Computed values

[r²SCAN] GeS2 (germanium disulfide) (P-3m1), (0001) face: γ_surf = 0.03 J m-2
[r²SCAN] C1 Pt3 Zr5 (P63/mcm), (20-21) face: γ_surf = 1.98 J m-2
[r²SCAN] B2 MgAu (Pm-3m), (211) surface: γ_surf = 1.03 J m-2
[r²SCAN] NbV3Cr4Al4 (P4mm), (113) surface: γ_surf = 2.21 J m-2
[r²SCAN] LaCuS2 (P3m1), (11-20) surface: γ_surf = 0.52 J m-2
[r²SCAN+rVV10] Cs4K4CrO5(N3)3F (P1), (011) surface, no spin: γ_surf = 0.27 J m-2
[r²SCAN+rVV10] BNO4 (P21), (001) surface: γ_surf = 0.11 J m-2
[r²SCAN] Co1 Ni1 Ti2 (Pm-3m), (111) face: γ_surf = 2.29 J m-2
[r²SCAN] B3 Co1 Ti1 W2 (Cmcm), (001) face, no spin: γ_surf = 3.47 J m-2
[r²SCAN] MnP-type nickel monosilicide, (012) face, no spin: γ_surf = 1.81 J m-2
[r²SCAN] Cr1 Ga1 (Pnma), (010) face: γ_surf = 1.11 J m-2
[r²SCAN] RbF (rubidium fluoride) (Cmcm), (151) face (remark: perhaps lowered by a distortion): γ_surf = 0.27 J m-2
[r²SCAN+U] Sr3Ca5Mn8O24 (Pmc21), (010) surface: γ_surf = 1.34 J m-2
[r²SCAN+rVV10] Bi4 Ca1 Fr4 Sr3 (P4/nmm), (108) face: γ_surf = 0.38 J m-2
[r²SCAN] CuAl2-type dichromium boride, (110) face, no spin: γ_surf = 4.12 J m-2
[r²SCAN] Nb12MoSn3 (Pmmm), (011) surface: γ_surf = 2.27 J m-2
[r²SCAN+rVV10] rhombohedral Al4C3 (R-3m), (0001) surface: γ_surf = 1.40 J m-2
[r²SCAN+rVV10] Co2 Ge2 Mo1 Ti1 (P-42c), (113) face, no spin (remark: may be polar): γ_surf = 2.85 J m-2
[r²SCAN] Fe6 H8 Hf3 (I41/a), (112) face: γ_surf = 1.58 J m-2
[r²SCAN+U+rVV10] hexagonal FeInO3 (P63/mmc), (21-30) face: γ_surf = 1.59 J m-2
[r²SCAN] MnCo3 (P63/mmc), (20-21) surface: γ_surf = 1.01 J m-2
[r²SCAN] Cu1 Ni2 Ti4 V1 (P4/mmm), (110) face: γ_surf = 1.97 J m-2
[r²SCAN] Fe6 Ta1 W1 (R-3m), (10-11) face: γ_surf = 2.57 J m-2
[r²SCAN+rVV10] Cs2 F3 Mo3 Na1 O9 (R3), (01-12) face: γ_surf = 0.50 J m-2
[r²SCAN] Be4 Ga2 Ge3 N10 Si1 (C2), (150) face (remark: may be polar): γ_surf = 3.37 J m-2
[r²SCAN] Fe5B3 (I4/mcm), (111) surface: γ_surf = 2.85 J m-2
[r²SCAN] MnGe (P63/mmc), (11-22) surface: γ_surf = 1.29 J m-2
[r²SCAN+rVV10] Hg2 In1 Li1 S4 (I-4), (100) face: γ_surf = 0.72 J m-2
[r²SCAN] Zr4PtSi4 (P21/c), (110) surface: γ_surf = 1.50 J m-2
[r²SCAN] Re3 W1 (P42/mmc), (201) face: γ_surf = 3.40 J m-2
[GGA-PBEsol] Fe3 Ni2 (C2/m), (21-1) face: γ_surf = 2.45 J m-2
[r²SCAN+rVV10] In1 Li4 Pm2 Tl1 (P4/mmm), (100) face: γ_surf = 1.15 J m-2